DFT results

r2SCAN+rVV10 run on a-SiO₂ with F at an areal density of 4.1 × 10¹⁴ cm⁻², etch step (*O)SiF3 + H2O(g) → *OH + SiF3(OH)(g) (H2O breaking the last Si-O back bond; once the site has reacted with 2 HF), Si center with bond distances of 1.56, 1.57 and 1.57 Å to F and 1.60 Å to O before reaction, 1.60 Å bond cleaved, 1.45 nm² simulation cell (remark: one patch of a glass that a learned potential made; one site of one small amorphous model; the surface is metastable, as it has a lower form) finished: Si-O distance at the transition state (a bond that the reaction forms) = 1.74 Å, O-H distance at the transition state (a bond that the reaction forms) = 1.22 Å, O-H distance at the transition state (a bond that the reaction breaks) = 1.21 Å, Si-O distance at the transition state (a bond that the reaction breaks) = 1.92 Å, lower bound on the transition state's imaginary frequency = 942 cm-1